{"compound": "amorphous InGaZnO_x (In/Ga/Zn molar ratio 2/1/1)", "system": "O atom (neighbours Ga at 1.81 Å (which has 4 O), In at 2.08 Å (6 O)), non-defective cell, melt-quench realization 8, spectrum broadened by 1 eV, photon energies calibrated using the experimental ZnO peak", "method": "r2SCAN with half a core hole", "remark": "such values missed their lab check; a learned potential made the glass", "onset of the O K-edge absorption (where the cross-section reaches 0.25 Mb) [eV]": 531.26, "centroid of the O K-edge absorption (over 528 to 548 eV) [eV]": 538.53, "peak energy of the O K-edge absorption (1st of 3 peaks) [eV]": 533.7, "peak energy of the O K-edge absorption (2nd of 3 peaks) [eV]": 537.3, "peak energy of the O K-edge absorption (3rd of 3 peaks) [eV]": 545.8}
{"compound": "amorphous InGaZnO_x (In/Ga/Zn molar ratio 2/2/1)", "system": "O atom (of a hydroxyl; neighbours In at 2.32 Å (which has 6 O), In at 2.34 Å (5 O), In at 2.35 Å (6 O); H at 0.989 Å; 0.99 Å from the defect) at interstitial H (charge +1; as a hydroxyl; nearest metals In at 2.7 Å, Zn at 2.9 Å, In at 3.0 Å, Zn at 3.0 Å and In at 3.0 Å), broadened by 1 eV, energy scale aligned to the experimental peak of ZnO", "method": "LAK with a full core hole on r2SCAN geometries", "remark": "such values missed their lab check; a learned potential made the glass; includes a lasting rearrangement of the glass", "onset of the O K-edge absorption (where the cross-section reaches 0.25 Mb) [eV]": 532.73, "centroid of the O K-edge absorption (over 528 to 548 eV) [eV]": 539.36, "peak energy of the O K-edge absorption (1st of 3 peaks) [eV]": 533.8, "peak energy of the O K-edge absorption (2nd of 3 peaks) [eV]": 537.6, "peak energy of the O K-edge absorption (3rd of 3 peaks) [eV]": 546.2}
{"compound": "Ga-Zn-O in the amorphous phase (Ga:Zn at. ratio 5:1)", "system": "O atom (neighbours Ga at 1.90 Å (which has 4 O), Ga at 1.90 Å (5 O), Ga at 2.12 Å (5 O), Zn at 2.14 Å (4 O); 3.09 Å from the defect) at an O vacancy (charge +2; the missing O was bonded to 3 Ga and 1 Zn; nearest metals Ga at 2.1 Å, Ga at 2.3 Å, Ga at 2.8 Å, Zn at 2.9 Å and Ga at 3.1 Å), broadened by 1 eV, energy scale aligned to the experimental peak of ZnO", "method": "r2SCAN with a full core hole", "remark": "such values missed their lab check; a learned potential made the glass; includes a lasting rearrangement of the glass", "onset of the O K-edge absorption (where the cross-section reaches 0.25 Mb) [eV]": 532.88, "centroid of the O K-edge absorption (over 528 to 548 eV) [eV]": 538.67, "peak energy of the O K-edge absorption (1st of 2 peaks) [eV]": 534.3, "peak energy of the O K-edge absorption (2nd of 2 peaks) [eV]": 537.4}
{"compound": "amorphous In-Ga oxide (In:Ga = 1:2)", "system": "O atom (neighbours Ga at 1.87 Å (which has 4 O), Ga at 1.91 Å (4 O), Ga at 1.93 Å (4 O)), defect-free, quenched sample 2, 1 eV broadening, energy scale calibrated to ZnO's measured peak", "method": "LAK with a full core hole on r2SCAN geometries", "remark": "such values missed their lab check; a learned potential made the glass", "onset of the O K-edge absorption (where the cross-section reaches 0.25 Mb) [eV]": 533.05, "centroid of the O K-edge absorption (over 528 to 548 eV) [eV]": 538.65, "peak energy of the O K-edge absorption (1st of 2 peaks) [eV]": 534.8, "peak energy of the O K-edge absorption (2nd of 2 peaks) [eV]": 538.4}
{"compound": "amorphous InGaZnO_x (In/Ga/Zn molar ratio 2/1/3)", "system": "O atom (of a hydroxyl; neighbours Ga at 1.91 Å (which has 4 O), Zn at 2.23 Å (5 O), In at 2.30 Å (6 O); H at 1.012 Å; 1.01 Å from the defect) at interstitial H (charge +1; as a hydroxyl; nearest metals Ga at 2.2 Å, Zn at 2.4 Å, Zn at 2.6 Å, Ga at 2.9 Å and In at 2.9 Å), broadened by 1 eV, energy scale aligned to the experimental peak of ZnO", "method": "LAK with a full core hole on r2SCAN geometries", "remark": "such values missed their lab check; a learned potential made the glass", "onset of the O K-edge absorption (where the cross-section reaches 0.25 Mb) [eV]": 533.63, "centroid of the O K-edge absorption (over 528 to 548 eV) [eV]": 539.54, "peak energy of the O K-edge absorption (1st of 3 peaks) [eV]": 536.6, "peak energy of the O K-edge absorption (2nd of 3 peaks) [eV]": 539.2, "peak energy of the O K-edge absorption (3rd of 3 peaks) [eV]": 545.6}
{"compound": "amorphous InGaZnO4 (cooled at 270 K/ps)", "system": "mean spectrum of 8 random O atoms, defect-free, quenched sample 7, 1 eV broadening, energy scale calibrated to ZnO's measured peak", "method": "LAK with a full core hole on r2SCAN geometries", "remark": "such values missed their lab check; a learned potential made the glass", "onset of the O K-edge absorption (where the cross-section reaches 0.25 Mb) [eV]": 532.03, "centroid of the O K-edge absorption (over 528 to 548 eV) [eV]": 538.63, "peak energy of the O K-edge absorption (the only peak) [eV]": 534.8}
{"compound": "amorphous In-Ga-Zn oxide (In:Ga:Zn = 1:1:2)", "system": "O atom (neighbours Ga at 1.87 Å (which has 4 O), Zn at 2.06 Å (5 O), In at 2.08 Å (5 O), Zn at 2.31 Å (5 O)), defect-free, quenched sample 8, 1 eV broadening, energy scale calibrated to ZnO's measured peak", "method": "LAK with a full core hole on r2SCAN geometries", "remark": "such values missed their lab check; a learned potential made the glass", "onset of the O K-edge absorption (where the cross-section reaches 0.25 Mb) [eV]": 531.66, "centroid of the O K-edge absorption (over 528 to 548 eV) [eV]": 538.40, "peak energy of the O K-edge absorption (1st of 3 peaks) [eV]": 533.0, "peak energy of the O K-edge absorption (2nd of 3 peaks) [eV]": 536.8, "peak energy of the O K-edge absorption (3rd of 3 peaks) [eV]": 545.9}
{"compound": "amorphous InGaZnO_x (In/Ga/Zn molar ratio 3/2/1)", "system": "O atom (of a hydroxyl; neighbours In at 2.09 Å (which has 5 O), In at 2.19 Å (6 O); H at 0.985 Å; 0.98 Å from the defect) at interstitial H (charge +1; as a hydroxyl; nearest metals In at 2.5 Å, In at 2.7 Å, In at 2.7 Å, In at 2.9 Å and Ga at 2.9 Å), broadened by 1 eV, energy scale aligned to the experimental peak of ZnO", "method": "LAK with a full core hole on r2SCAN geometries", "remark": "such values missed their lab check; a learned potential made the glass", "onset of the O K-edge absorption (where the cross-section reaches 0.25 Mb) [eV]": 533.51, "centroid of the O K-edge absorption (over 528 to 548 eV) [eV]": 539.26, "peak energy of the O K-edge absorption (1st of 3 peaks) [eV]": 537.0, "peak energy of the O K-edge absorption (2nd of 3 peaks) [eV]": 539.0, "peak energy of the O K-edge absorption (3rd of 3 peaks) [eV]": 545.7}
{"compound": "In-Ga-O in the amorphous phase (In:Ga at. ratio 2:1)", "system": "O atom (of those within 4 Å) whose 1s level changes most at an O vacancy (charge 0)", "method": "r2SCAN with half a core hole", "remark": "such values missed their lab check; a learned potential made the glass; some sites may ionize in a larger cell; some sites aren't minima in HSE06; some sites include a lasting rearrangement of the glass", "onset of the O K-edge absorption (where the cross-section reaches 0.25 Mb, with 1 eV broadening, calibrated to ZnO's measured peak, mean over the 8 sites where it's bonded to 3 In and 1 Ga) [eV]": 531.30, "onset of the O K-edge absorption (where the cross-section reaches 0.25 Mb, with 1 eV broadening, calibrated to ZnO's measured peak, mean over the 3 sites where it's bonded to 4 In) [eV]": 531.01, "onset of the O K-edge absorption (where the cross-section reaches 0.25 Mb, with 1 eV broadening, calibrated to ZnO's measured peak, mean over the 5 sites where it's bonded to 1 In and 2 Ga) [eV]": 532.02, "centroid of the O K-edge absorption (over 528 to 548 eV, with 1 eV broadening, calibrated to ZnO's measured peak, mean over 29 sites) [eV]": 538.56, "centroid of the O K-edge absorption (over 528 to 548 eV, with 1 eV broadening, calibrated to ZnO's measured peak, lowest of 29 sites) [eV]": 537.61, "centroid of the O K-edge absorption (over 528 to 548 eV, with 1 eV broadening, calibrated to ZnO's measured peak, highest of 29 sites) [eV]": 539.12}
{"compound": "Ga-Zn-O in the amorphous phase (Ga:Zn at. ratio 1:1)", "system": "O atom (of a hydroxyl; neighbours Ga at 1.98 Å (which has 5 O), Zn at 2.08 Å (5 O), Zn at 2.25 Å (5 O); H at 0.983 Å; 0.98 Å from the defect) at interstitial H (charge +1; as a hydroxyl; nearest metals Zn at 2.5 Å, Ga at 2.5 Å, Zn at 2.5 Å, Zn at 2.6 Å and Ga at 2.8 Å), broadened by 1 eV, energy scale aligned to the experimental peak of ZnO", "method": "r2SCAN with half a core hole", "remark": "such values missed their lab check; a learned potential made the glass; includes a lasting rearrangement of the glass", "onset of the O K-edge absorption (where the cross-section reaches 0.25 Mb) [eV]": 533.80, "centroid of the O K-edge absorption (over 528 to 548 eV) [eV]": 540.20, "peak energy of the O K-edge absorption (1st of 3 peaks) [eV]": 535.8, "peak energy of the O K-edge absorption (2nd of 3 peaks) [eV]": 540.5, "peak energy of the O K-edge absorption (3rd of 3 peaks) [eV]": 542.7}
{"compound": "amorphous In-Ga-Zn oxide (In:Ga:Zn = 10:1:1)", "system": "O atom (neighbours In at 2.11 Å (which has 5 O), In at 2.15 Å (6 O), In at 2.23 Å (4 O), In at 2.38 Å (6 O); 1.89 Å from the defect) at an O vacancy (charge 0; the missing O was bonded to 3 In; nearest metals In at 2.1 Å, In at 2.2 Å, In at 2.8 Å, In at 3.6 Å and In at 3.6 Å), 1 eV broadening, energy scale calibrated to ZnO's measured peak", "method": "r2SCAN with a full core hole", "remark": "such values missed their lab check; a learned potential made the glass; it may ionize in a larger cell; includes a lasting rearrangement of the glass", "onset of the O K-edge absorption (where the cross-section reaches 0.25 Mb) [eV]": 530.80, "centroid of the O K-edge absorption (over 528 to 548 eV) [eV]": 538.39, "peak energy of the O K-edge absorption (1st of 2 peaks) [eV]": 533.3, "peak energy of the O K-edge absorption (2nd of 2 peaks) [eV]": 539.0}
{"compound": "Ga2O3 (amorphous)", "system": "O atom (neighbours Ga at 1.86 Å (which has 5 O), Ga at 1.88 Å (4 O), Ga at 2.01 Å (4 O); 2.1 Å from the defect) at an O vacancy (charge +2; the missing O was bonded to 3 Ga; nearest metals Ga at 1.9 Å, Ga at 2.2 Å, Ga at 2.9 Å, Ga at 3.0 Å and Ga at 3.2 Å), broadened by 1 eV, energy scale aligned to the experimental peak of ZnO", "method": "r2SCAN with a full core hole", "remark": "such values missed their lab check; a learned potential made the glass; includes a lasting rearrangement of the glass", "onset of the O K-edge absorption (where the cross-section reaches 0.25 Mb) [eV]": 532.71, "centroid of the O K-edge absorption (over 528 to 548 eV) [eV]": 538.67, "peak energy of the O K-edge absorption (1st of 5 peaks) [eV]": 533.8, "peak energy of the O K-edge absorption (2nd of 5 peaks) [eV]": 536.4, "peak energy of the O K-edge absorption (3rd of 5 peaks) [eV]": 538.0, "peak energy of the O K-edge absorption (4th of 5 peaks) [eV]": 539.9}
{"compound": "In-Zn-O in the amorphous phase (In:Zn at. ratio 1:1)", "system": "O atom (neighbours In at 2.08 Å (which has 6 O), In at 2.15 Å (6 O), In at 2.17 Å (6 O), In at 2.59 Å (6 O)), non-defective cell, melt-quench realization 5, spectrum broadened by 1 eV, photon energies calibrated using the experimental ZnO peak", "method": "LAK with a full core hole on r2SCAN geometries", "remark": "such values missed their lab check; a learned potential made the glass", "onset of the O K-edge absorption (where the cross-section reaches 0.25 Mb) [eV]": 531.15, "centroid of the O K-edge absorption (over 528 to 548 eV) [eV]": 538.20, "peak energy of the O K-edge absorption (1st of 4 peaks) [eV]": 532.7, "peak energy of the O K-edge absorption (2nd of 4 peaks) [eV]": 537.8, "peak energy of the O K-edge absorption (3rd of 4 peaks) [eV]": 544.1, "peak energy of the O K-edge absorption (4th of 4 peaks) [eV]": 546.7}
{"compound": "amorphous InGaZnO_x (In/Ga/Zn molar ratio 1/4/1)", "system": "O atom (neighbours Ga at 1.84 Å (which has 5 O), Ga at 1.89 Å (5 O), Ga at 2.01 Å (6 O)), non-defective cell, melt-quench realization 3, spectrum broadened by 1 eV, photon energies calibrated using the experimental ZnO peak", "method": "LAK with a full core hole on r2SCAN geometries", "remark": "such values missed their lab check; a learned potential made the glass", "onset of the O K-edge absorption (where the cross-section reaches 0.25 Mb) [eV]": 532.65, "centroid of the O K-edge absorption (over 528 to 548 eV) [eV]": 538.94, "peak energy of the O K-edge absorption (1st of 3 peaks) [eV]": 535.2, "peak energy of the O K-edge absorption (2nd of 3 peaks) [eV]": 538.1, "peak energy of the O K-edge absorption (3rd of 3 peaks) [eV]": 539.9}
{"compound": "In-Ga-O in the amorphous phase (In:Ga at. ratio 3:1)", "system": "O atom (of a hydroxyl; neighbours Ga at 1.97 Å (which has 5 O), In at 2.13 Å (4 O), In at 2.60 Å (6 O); H at 0.988 Å; 0.99 Å from the defect) at interstitial H (charge +1; as a hydroxyl; nearest metals Ga at 2.5 Å, In at 2.6 Å, In at 2.9 Å, In at 3.0 Å and In at 3.1 Å), broadened by 1 eV, energy scale aligned to the experimental peak of ZnO", "method": "r2SCAN with half a core hole", "remark": "such values missed their lab check; a learned potential made the glass", "onset of the O K-edge absorption (where the cross-section reaches 0.25 Mb) [eV]": 533.35, "centroid of the O K-edge absorption (over 528 to 548 eV) [eV]": 540.07, "peak energy of the O K-edge absorption (1st of 2 peaks) [eV]": 539.3, "peak energy of the O K-edge absorption (2nd of 2 peaks) [eV]": 542.3}
{"compound": "amorphous In-Ga oxide (In:Ga = 1:1)", "system": "O atom (of a hydroxyl; neighbours Ga at 1.92 Å (which has 4 O), Ga at 1.98 Å (4 O); H at 0.977 Å; 0.98 Å from the defect) at interstitial H (charge +1; as a hydroxyl; nearest metals Ga at 2.4 Å, Ga at 2.5 Å, Ga at 2.5 Å, Ga at 2.6 Å and In at 3.2 Å), 1 eV broadening, energy scale calibrated to ZnO's measured peak", "method": "r2SCAN with a full core hole", "remark": "such values missed their lab check; a learned potential made the glass", "onset of the O K-edge absorption (where the cross-section reaches 0.25 Mb) [eV]": 534.16, "centroid of the O K-edge absorption (over 528 to 548 eV) [eV]": 539.42, "peak energy of the O K-edge absorption (1st of 2 peaks) [eV]": 537.2, "peak energy of the O K-edge absorption (2nd of 2 peaks) [eV]": 539.8}
{"compound": "amorphous InGaZnO_x (In/Ga/Zn molar ratio 5/1/3)", "system": "O atom (neighbours Ga at 1.81 Å (which has 4 O), In at 2.10 Å (5 O), In at 2.16 Å (6 O)), non-defective cell, melt-quench realization 5, spectrum broadened by 1 eV, photon energies calibrated using the experimental ZnO peak", "method": "LAK with a full core hole on r2SCAN geometries", "remark": "such values missed their lab check; a learned potential made the glass", "onset of the O K-edge absorption (where the cross-section reaches 0.25 Mb) [eV]": 531.88, "centroid of the O K-edge absorption (over 528 to 548 eV) [eV]": 538.67, "peak energy of the O K-edge absorption (1st of 3 peaks) [eV]": 533.6, "peak energy of the O K-edge absorption (2nd of 3 peaks) [eV]": 537.8, "peak energy of the O K-edge absorption (3rd of 3 peaks) [eV]": 545.6}
{"compound": "amorphous InGaZnO_x (In/Ga/Zn molar ratio 2/1/2)", "system": "O atom (neighbours Zn at 1.99 Å (which has 5 O), In at 2.18 Å (5 O), In at 2.24 Å (5 O), In at 2.26 Å (6 O)), non-defective cell, melt-quench realization 6, spectrum broadened by 1 eV, photon energies calibrated using the experimental ZnO peak", "method": "r2SCAN with a full core hole", "remark": "such values missed their lab check; a learned potential made the glass", "onset of the O K-edge absorption (where the cross-section reaches 0.25 Mb) [eV]": 531.39, "centroid of the O K-edge absorption (over 528 to 548 eV) [eV]": 538.37, "peak energy of the O K-edge absorption (1st of 4 peaks) [eV]": 533.4, "peak energy of the O K-edge absorption (2nd of 4 peaks) [eV]": 539.7, "peak energy of the O K-edge absorption (3rd of 4 peaks) [eV]": 543.6, "peak energy of the O K-edge absorption (4th of 4 peaks) [eV]": 546.8}
{"compound": "amorphous Ga-Zn oxide (Ga:Zn = 2:1)", "system": "O atom (neighbours Ga at 1.87 Å (which has 5 O), Zn at 1.87 Å (3 O), Zn at 1.93 Å (4 O)), defect-free, quenched sample 2, 1 eV broadening, energy scale calibrated to ZnO's measured peak", "method": "r2SCAN with a full core hole", "remark": "such values missed their lab check; a learned potential made the glass", "onset of the O K-edge absorption (where the cross-section reaches 0.25 Mb) [eV]": 531.85, "centroid of the O K-edge absorption (over 528 to 548 eV) [eV]": 538.89, "peak energy of the O K-edge absorption (1st of 3 peaks) [eV]": 534.4, "peak energy of the O K-edge absorption (2nd of 3 peaks) [eV]": 536.8, "peak energy of the O K-edge absorption (3rd of 3 peaks) [eV]": 541.1}
{"compound": "amorphous In-Zn oxide (In:Zn = 1:3)", "system": "O atom (neighbours Zn at 1.96 Å (which has 4 O), Zn at 2.00 Å (5 O), In at 2.10 Å (5 O), In at 2.47 Å (6 O)), defect-free, quenched sample 7, 1 eV broadening, energy scale calibrated to ZnO's measured peak", "method": "LAK with a full core hole on r2SCAN geometries", "remark": "such values missed their lab check; a learned potential made the glass", "onset of the O K-edge absorption (where the cross-section reaches 0.25 Mb) [eV]": 531.76, "centroid of the O K-edge absorption (over 528 to 548 eV) [eV]": 538.24, "peak energy of the O K-edge absorption (1st of 3 peaks) [eV]": 534.0, "peak energy of the O K-edge absorption (2nd of 3 peaks) [eV]": 537.2, "peak energy of the O K-edge absorption (3rd of 3 peaks) [eV]": 543.8}
{"compound": "In-Ga-O in the amorphous phase (In:Ga at. ratio 1:5)", "system": "O atom (neighbours Ga at 1.80 Å (which has 4 O), Ga at 1.83 Å (4 O), Ga at 2.00 Å (5 O)), non-defective cell, melt-quench realization 7, spectrum broadened by 1 eV, photon energies calibrated using the experimental ZnO peak", "method": "r2SCAN with half a core hole", "remark": "such values missed their lab check; a learned potential made the glass", "onset of the O K-edge absorption (where the cross-section reaches 0.25 Mb) [eV]": 533.01, "centroid of the O K-edge absorption (over 528 to 548 eV) [eV]": 539.59, "peak energy of the O K-edge absorption (1st of 2 peaks) [eV]": 536.1, "peak energy of the O K-edge absorption (2nd of 2 peaks) [eV]": 539.3}
{"compound": "Ga-Zn-O in the amorphous phase (Ga:Zn at. ratio 1:5)", "system": "O atom (of a hydroxyl; neighbours Zn at 1.95 Å (which has 4 O), Zn at 2.00 Å (4 O); H at 0.983 Å; 0.98 Å from the defect) at interstitial H (charge +1; as a hydroxyl; nearest metals Zn at 2.4 Å, Zn at 2.6 Å, Zn at 3.1 Å, Ga at 3.1 Å and Zn at 3.1 Å), broadened by 1 eV, energy scale aligned to the experimental peak of ZnO", "method": "LAK with a full core hole on r2SCAN geometries", "remark": "such values missed their lab check; a learned potential made the glass", "onset of the O K-edge absorption (where the cross-section reaches 0.25 Mb) [eV]": 533.27, "centroid of the O K-edge absorption (over 528 to 548 eV) [eV]": 539.21, "peak energy of the O K-edge absorption (1st of 2 peaks) [eV]": 535.6, "peak energy of the O K-edge absorption (2nd of 2 peaks) [eV]": 538.3}
{"compound": "Ga-Zn-O in the amorphous phase (Ga:Zn at. ratio 1:2)", "system": "O atom (neighbours Zn at 1.89 Å (which has 3 O), Zn at 1.98 Å (4 O), Zn at 2.08 Å (4 O), Zn at 2.12 Å (4 O)), non-defective cell, melt-quench realization 4, spectrum broadened by 1 eV, photon energies calibrated using the experimental ZnO peak", "method": "r2SCAN with half a core hole", "remark": "such values missed their lab check; a learned potential made the glass", "onset of the O K-edge absorption (where the cross-section reaches 0.25 Mb) [eV]": 531.62, "centroid of the O K-edge absorption (over 528 to 548 eV) [eV]": 538.93, "peak energy of the O K-edge absorption (1st of 4 peaks) [eV]": 534.2, "peak energy of the O K-edge absorption (2nd of 4 peaks) [eV]": 536.8, "peak energy of the O K-edge absorption (3rd of 4 peaks) [eV]": 541.8, "peak energy of the O K-edge absorption (4th of 4 peaks) [eV]": 545.8}
{"compound": "amorphous In-Zn oxide (In:Zn = 5:1)", "system": "O atom (neighbours In at 2.16 Å (which has 6 O), In at 2.16 Å (6 O), In at 2.18 Å (6 O)), defect-free, quenched sample 5, 1 eV broadening, energy scale calibrated to ZnO's measured peak", "method": "LAK with a full core hole on r2SCAN geometries", "remark": "such values missed their lab check; a learned potential made the glass", "onset of the O K-edge absorption (where the cross-section reaches 0.25 Mb) [eV]": 530.79, "centroid of the O K-edge absorption (over 528 to 548 eV) [eV]": 537.95, "peak energy of the O K-edge absorption (1st of 2 peaks) [eV]": 532.5, "peak energy of the O K-edge absorption (2nd of 2 peaks) [eV]": 537.2}